First-principles data

iridarsenite (iridium diarsenide)
functional: BLYP
heat of formation: -0.4 eV per atom

α-alumina (space group R-3c)
functional: HSE06 hybrid DFT
isotropic shear modulus: 164 GPa
polycrystalline Young's modulus E: 406 GPa
effective isotropic Poisson ratio: 0.238
C11: 500 GPa
C12: 166 GPa
C13: 122 GPa
experimental value: shear modulus 162 GPa (α (corundum), ceramic, 99.9% pure), Young's modulus 400 GPa (rhombohedral, ceramic, 293 K), Poisson's ratio 0.22 (α (corundum), 293 K), C11 496.9 GPa (α), C12 164 GPa (trigonal, single crystal, 298 K, adiabatic), C13 110.9 GPa (single crystal, 300 K)